Calculated properties

We ran DFT (PBEsol) on rhombohedral ordered Zr$_{0.5}$Ti$_{0.5}$PdSi (R3m, rhombohedral) and found that its c$_{33}$ is 260.8 GPa, its c$_{44}$ is 53.45 GPa, its ν (Hill average) is 0.326, its longitudinal sound velocity v$_l$ (polycrystalline) is 6.037 km/s, its polycrystalline transverse sound velocity is 3.069 km/s and its Debye temperature from elastic wave velocities is 395.5 K.

We ran HSE06+D3 on TiClI3 (P63mc) and found that its computed smallest valence-to-conduction band gap at the same k-point is 2.940 eV.

When Sc2Ti2Ni7Pd5 (I-42m) (+1.5% biaxial strain in the (001) plane) is calculated with MACE-MPA-0 (machine-learned potential), the cell volume per atom is 14.0 Å3/atom.

We ran HISS on K2NiPbO4 (P2/m) (spins ferromagnetic) and found that its magnetization M is 0.25 μB per atom.

We ran r2SCAN meta-GGA on Hf6RuTeSe (P-6) and found that its mean density of states in a window of roughly ±0.2 eV centred on E$_F$ is 0.525 states/eV per atom.

We ran MACE-MPA-0 (machine-learned potential) on monoclinic Sr$_5$Pt$_4$ (C2/m, monoclinic) and found that its cell volume per atom is 30.0 Å3/atom.

When monoclinic HfMo$_3$N$_4$ (C2/m, monoclinic) ([001] axis strained by -3%, remaining dimensions unchanged) is calculated with vdW-DF-cx, the mean density of states in a window of roughly ±0.2 eV centred on E$_F$ is 0.347 states/eV per atom.

When monoclinic Rh$_2$CuAl (P2/m, monoclinic) is calculated with MACE-MPA-0 (machine-learned potential), the bulk modulus B$_0$ is 181 GPa.

We ran DFT (PBEsol) on trigonal Co$_3$CuAl$_2$ (P3m1, trigonal) and found that its mean density of states in a window of roughly ±0.2 eV centred on E$_F$ is 0.961 states/eV per atom, its spin polarization P close to the Fermi level is -50.60 % and its largest single-site spin moment (m$_{max}$) is 1.371 μ_B.

When CsErO2 (R-3m) is calculated with MACE-MPA-0 (machine-learned potential) (remark: without LO-TO splitting), the ω$_{max}$(Γ) is 444 cm^-1.

We ran r2SCAN meta-GGA on an ultrathin sheet of ordered GaSe$_{0.5}$S$_{0.5}$ (remark: doubtful) and found that its ionization potential is 6.14 eV.

When Be3Zn3S4Te2 (P3m1) is calculated with r2SCAN meta-GGA, the cell volume per atom is 19.7 Å3/atom.

We ran DFT (PBEsol) on monoclinic InGa$_5$P$_2$As$_4$ (Pm, monoclinic) and found that its computed bandgap energy is 0.46 eV.

When tetragonal CaYFe$_2$O$_5$ (P4/mmm, tetragonal) is calculated with HSE06 hybrid DFT, the mean density of states in a window of roughly ±0.2 eV centred on E$_F$ is 0.023 states/eV per atom, the spin polarization P close to the Fermi level is -100 %, the polycrystalline shear modulus in the Voigt-Reuss-Hill approximation is 61.95 GPa, the Young's modulus E in the Hill approximation is 163.3 GPa, the c$_{11}$ is 299.2 GPa and the c$_{12}$ is 177.9 GPa.

We ran HLE17 on trigonal TiVSn$_2$S$_8$ (P$\bar{3}$m1, trigonal) ((0001) biaxial strain, ε = -2.4%) and found that its magnetization M is 0.08 μB per atom.

When orthorhombic Cl (Cmce, orthorhombic) (P = 1.5 GPa) is calculated with r2SCAN+D3(BJ) (remark: doubtful), the hole eff. mass (directional harmonic avg.) is 3.428 m_e.